Task: estimate the r²SCAN result for the I1 stacking fault on (0001) in beryllium oxide (BeO) in P63mc, No. 186 (εzz = +3% (z ∥ plane normal), enthalpy at the corresponding fixed σzz, repeat distance 47 Å) (remark: not checked against measurements).
Answer: calculated band gap narrowing 0.024 eV, valence band edge relative to the perfect crystal's 0.016 eV and conduction band edge relative to the perfect crystal's -0.008 eV